Simulation summary

crystal	space group	case	functional	result
Mn₂FeCo	P4mm	-0.75% (110) biaxial strain	MEAM (force field)	energy relative to the unstrained cell 1.289 meV/atom; mean in-plane stress, positive in tension -2.371 GPa
Cd₂PI	P3m1	-	rev-vdW-DF2	density 4.963 g/cm³; mean distance to the nearest neighbour 2.623 Å; lattice constant a 4.396 Å; lattice constant c 7.652 Å; mean distance from the Cd site to its first shell of neighbours 2.524 Å
Au₂AgSn	P6̄m2	+1.6% (0001) biaxial strain	r²SCAN	lattice constant a 4.327 Å; lattice constant c 5.437 Å; density 11.69 g/cm³; mean distance to the nearest neighbour 2.766 Å; shortest distance from Sn to its first shell of neighbours 2.852 Å; longest distance from Sn to its first shell of neighbours 2.852 Å
cubic double perovskite strontium gallium tantalate	-	-	HSE06	calculated smallest direct gap 5.537 eV